DFT results

formula  symmetry  theory  result
Cu2AgGeF8  P-1  r2SCAN+U  electrons per atom (filled shells, Ge 4p) 0.7; band centre from the Fermi level (filled shells, Ge 4p) -8.27 eV; electrons per atom (filled shells, F 2p) 5.6; band centre from the Fermi level (filled shells, F 2p) -5.96 eV
RaSi2P2  P42mc  r2SCAN  electrons per atom (filled shells, Si 3p) 2.6; electrons per atom (filled shells, P 3p) 4.2; band centre from the valence band top (filled shells, P 3p) -2.43 eV
Sc8C3NS3  R-3m  r2SCAN  electrons per atom (filled shells, S 3p) 4.8; band centre from the Fermi level (filled shells, S 3p) -4.74 eV
GaYBaS4  P21/m  r2SCAN+rVV10  electrons per atom (filled shells, S 3p) 4.9; band centre from the valence band top (filled shells, S 3p) -2.16 eV
TiCu3CsSe4  P21/m  r2SCAN+rVV10  electrons per atom (filled shells, Se 4p) 4.8; band centre from the valence band top (filled shells, Se 4p) -3.24 eV
ThSi2-type YSi2  -  r2SCAN  electrons per atom (filled shells, Y 4d) 2.3; band centre from the Fermi level (filled shells, Y 4d) -3.07 eV; electrons per atom (filled shells, Si 3p) 2.9; band centre from the Fermi level (filled shells, Si 3p) -4.45 eV
Co2ZrSc2  C2/c  r2SCAN  electrons per atom (filled shells, Sc 3d) 1.8; band centre from the Fermi level (filled shells, Sc 3d) -1.77 eV; electrons per atom (filled shells, Zr 4d) 3.4; band centre from the Fermi level (filled shells, Zr 4d) -1.97 eV; electrons per atom (filled shells, Co 3d) 7.9; band centre from the Fermi level (filled shells, Co 3d) -1.94 eV
Pu2AcK3Te6  C2/m  r2SCAN+rVV10  electrons per atom (filled shells, Pu 5f) 5.3; band centre from the valence band top (filled shells, Pu 5f) -0.70 eV; electrons per atom (filled shells, Te 5s) 1.7; band centre from the valence band top (filled shells, Te 5s) -10.12 eV; electrons per atom (filled shells, Te 5p) 4.7; band centre from the valence band top (filled shells, Te 5p) -1.72 eV
Yb5Ni4Sn10  P4/mbm  r2SCAN  electrons per atom (filled shells, Sn 5s) 1.3; band centre from the Fermi level (filled shells, Sn 5s) -7.54 eV; electrons per atom (filled shells, Sn 5p) 2.7; band centre from the Fermi level (filled shells, Sn 5p) -2.93 eV
Ir4MgCa2Ge3  P-4m2  r2SCAN  electrons per atom (filled shells, Ir 5d) 8.3; band centre from the Fermi level (filled shells, Ir 5d) -2.78 eV; electrons per atom (filled shells, Ge 4s) 1.5; band centre from the Fermi level (filled shells, Ge 4s) -9.56 eV; electrons per atom (filled shells, Ge 4p) 3.1; band centre from the Fermi level (filled shells, Ge 4p) -4.09 eV
NiZnF5  C2/c  r2SCAN+U  electrons per atom (filled shells, Zn 3d) 9.9; band centre from the valence band top (filled shells, Zn 3d) -3.14 eV; electrons per atom (filled shells, Ni 3d) 7.9; band centre from the valence band top (filled shells, Ni 3d) -2.76 eV; electrons per atom (filled shells, F 2p) 5.7; band centre from the valence band top (filled shells, F 2p) -2.49 eV
AlIn3La12  P4/mmm  r2SCAN  electrons per atom (filled shells, La 5d) 2.3; band centre from the Fermi level (filled shells, La 5d) -1.05 eV; electrons per atom (filled shells, La 4f) 0.1; band centre from the Fermi level (filled shells, La 4f) -0.75 eV; electrons per atom (filled shells, In 5s) 1.2; band centre from the Fermi level (filled shells, In 5s) -5.17 eV
GaCoLi2F8  Cmmm  r2SCAN+U  electrons per atom (filled shells, F 2p) 5.7; band centre from the valence band top (filled shells, F 2p) -1.94 eV
RbAc2PaS6  R3  r2SCAN+rVV10  electrons per atom (filled shells, Pa 5f) 1.7; band centre from the valence band top (filled shells, Pa 5f) -0.84 eV; electrons per atom (filled shells, S 3p) 4.6; band centre from the valence band top (filled shells, S 3p) -1.29 eV
LiGaN4H8  P21/c  r2SCAN+rVV10  electrons per atom (filled shells, Ga 4s) 0.8; band centre from the valence band top (filled shells, Ga 4s) -6.94 eV; electrons per atom (filled shells, Ga 4p) 1.0; band centre from the valence band top (filled shells, Ga 4p) -2.83 eV; electrons per atom (filled shells, N 2p) 4.4; band centre from the valence band top (filled shells, N 2p) -3.06 eV
Ti3S  P42/n  r2SCAN  electrons per atom (filled shells, Ti 3d) 3.1; band centre from the Fermi level (filled shells, Ti 3d) -1.55 eV; electrons per atom (filled shells, S 3p) 4.5; band centre from the Fermi level (filled shells, S 3p) -6.41 eV
Fe2ZnCuBa2F14  C2/c  r2SCAN+U  electrons per atom (filled shells, Ba 5p) 6.0; band centre from the valence band top (filled shells, Ba 5p) -9.43 eV; electrons per atom (filled shells, Cu 3d) 9.1; band centre from the valence band top (filled shells, Cu 3d) -2.57 eV; electrons per atom (filled shells, Zn 3d) 10; band centre from the valence band top (filled shells, Zn 3d) -3.67 eV
Bi2GdO4I  P4/mmm  r2SCAN  electrons per atom (filled shells, Gd 5d) 1.1; band centre from the valence band top (filled shells, Gd 5d) -3.23 eV; electrons per atom (filled shells, Gd 4f) 7.1; band centre from the valence band top (filled shells, Gd 4f) -2.81 eV; electrons per atom (filled shells, Bi 6s) 1.7; band centre from the valence band top (filled shells, Bi 6s) -8.65 eV
Fe4Mn2Ge2C  Fmmm  r2SCAN  electrons per atom (filled shells, Ge 4p) 3.3; band centre from the Fermi level (filled shells, Ge 4p) -4.13 eV; electrons per atom (filled shells, C 2p) 3.6; band centre from the Fermi level (filled shells, C 2p) -5.06 eV
InNb2Ti4  C2/m  r2SCAN  electrons per atom (filled shells, In 5p) 2.7; band centre from the Fermi level (filled shells, In 5p) -2.81 eV
VMgBr4  P2/m  r2SCAN+U+rVV10  electrons per atom (filled shells, V 3d) 3.7; band centre from the valence band top (filled shells, V 3d) -0.73 eV; electrons per atom (filled shells, Br 4p) 5.6; band centre from the valence band top (filled shells, Br 4p) -3.03 eV
Nb9Ni2S6  P-62m  r2SCAN  electrons per atom (filled shells, Ni 3d) 8.7; band centre from the Fermi level (filled shells, Ni 3d) -2.64 eV; electrons per atom (filled shells, Nb 4d) 4.2; band centre from the Fermi level (filled shells, Nb 4d) -2.70 eV; electrons per atom (filled shells, S 3p) 4.4; band centre from the Fermi level (filled shells, S 3p) -4.88 eV
Y2W2Si2C  C2/m  r2SCAN  electrons per atom (filled shells, Y 4d) 2.1; electrons per atom (filled shells, W 5d) 5.0; band centre from the Fermi level (filled shells, W 5d) -2.92 eV; electrons per atom (filled shells, Si 3p) 3.0; band centre from the Fermi level (filled shells, Si 3p) -3.46 eV; electrons per atom (filled shells, C 2p) 3.3
Al2NiYb  Cmcm  r2SCAN  electrons per atom (filled shells, Al 3p) 2.2; band centre from the Fermi level (filled shells, Al 3p) -2.90 eV